{"formula": "isolated slab with 6 metal-atom layers built from bulk P21/c ZrO2 in the (001) orientation", "case": "2 × 1 lateral supercell, no passivation, Nb_Zr ×1 and N_O ×1 per 54 Å² cell, dopants in the second cation plane", "xc": "r2SCAN+rVV10", "remark": "not checked against measurements", "Nb doping energy relative to monoclinic NbON as reactant and monoclinic ZrO2 as product [eV per Nb]": 0.383, "ΔE_vac(doped) − ΔE_vac(undoped) with ΔE_vac taken as dopant-side face minus far face [eV]": 0.15}